Simulation summary

crystal & symmetry & system & functional & remark & result \\
\hline
CsAlF4 & No. 123 & with the lattice vectors of RbAlF4 & BEEF-vdW & - & theoretical lowest direct band-gap energy E_dir 7.922 eV \\
SrCu2O3 & Pmmn & -1.5% uniaxial strain along [001], other dimensions held & r²SCAN & - & DOS within ~0.4 eV of E_F 0.296 states/eV per atom; elastic strain energy 1.047 meV atom⁻¹; uniaxial stress (+ tensile, − compressive) -1.699 GPa \\
Mg2Cd2Se2TeS & No. 1 & - & DFT-LDA & - & heat of formation -0.85 eV per atom \\
TiSi2C3 & No. 156 & - & evGW0@r2SCAN & - & theoretical lowest direct band-gap energy E_dir 2.000 eV \\
Cu2HgGeS2Te2 & No. 42 & - & HSE & - & volume 24.4 Å3/atom \\
AuIn2Pd2Sb & No. 166 & - & optB88-vdW & doubtful: it includes the strain energy of another functional's geometry & heat of formation -0.21 eV per atom \\
ScSb2Se4Br & C2/m & - & GGA-PBEsol & - & compression modulus 25 GPa \\
Rb2HgBr3Cl & No. 8 & - & GGA-PBEsol & - & volume 34.2 Å3/atom \\
SrHg & No. 221 & - & SCAN & without LO-TO splitting & highest phonon wavenumber at q = 0 (without LO–TO splitting) 95 cm^-1 \\
PbTiO3 & No. 11 & under biaxial strain of +1.5% in the (100) plane & DD-PBE0+SOC & - & theoretical lowest direct band-gap energy E_dir 4.251 eV \\
InNiSn & No. 131 & - & PET-OMat-S (machine-learned potential) & - & heat of formation -0.02 eV per atom \\
InGa5As6 & No. 157 & - & r²SCAN & without LO-TO splitting & highest phonon wavenumber at q = 0 (without LO–TO splitting) 270 cm^-1 \\
AlB2P2Sb & No. 156 & - & HSE & - & volume 16.7 Å3/atom \\
Pb2Br2ICl & Pm & - & PET-OMAD-S (machine-learned potential) & doubtful: it includes the strain energy of another functional's geometry & mixing enthalpy with respect to P21/m PbBrI and P21/m PbBrCl 14.74 meV atom⁻¹ \\
La2GaFeO6 & No. 148 & - & r²SCAN & not the ground state & length of lattice vector a 5.568 Å; unit cell dimension c 13.40 Å; volumetric mass density 6.914 g/cm³; avg. NN distance r_NN 2.067 Å \\
PdTe2 & No. 164 & under uniaxial strain of +2% in the [11-20] direction & rev-vdW-DF2 & - & wavenumber of the lowest-lying optical phonon at the Brillouin zone centre (negative if imaginary) 71.85 cm^-1 \\
Zn2STe & No. 160 & - & r²SCAN & - & theoretical lowest direct band-gap energy E_dir 0.789 eV \\
Sc2AlN3 & I4/mmm & at 3 GPa & GAM & - & volume 10.6 Å3/atom \\
LuC8 & P6/mmm & on the lattice of LaC8 & optB86b-vdW & - & DOS within ~0.2 eV of E_F 0.263 states/eV per atom \\
ZrSi2-type HfSi2 & - & under biaxial strain of +1% in the (010) plane & HSE & - & DOS within ~0.2 eV of E_F 0.242 states/eV per atom; elastic strain energy 3.162 meV atom⁻¹; avg. in-plane stress (+ = tension) 2.908 GPa \\
Cu4SSeTe2 & No. 156 & - & GGA-PBEsol & - & compression modulus 74 GPa \\
HfTiMoCu & No. 99 & - & DFT-LDA & - & DOS within ~0.2 eV of E_F 0.864 states/eV per atom; average Fermi velocity 3.513 10⁵ m/s \\
rutile MgF2 & - & - & PET-OMAD-S (machine-learned potential) & - & wavenumber of the lowest-lying optical phonon at the Brillouin zone centre (negative if imaginary) -38.71 cm^-1 \\
Ca2MgNi2 & No. 71 & - & DFT-LDA & - & heat of formation -0.08 eV per atom \\